Q: What does hybrid DFT (HSE06) give for monoclinic HfO2 (110) twin boundary, Ti on Hf site (q = 0, areal solute density of 1 per 1.15 nm²) (remark: not checked against measurements)?
A: The minimum segregation energy over all sites, relative to a substitutional site in bulk HfO2 (negative if bound) is -0.38 eV.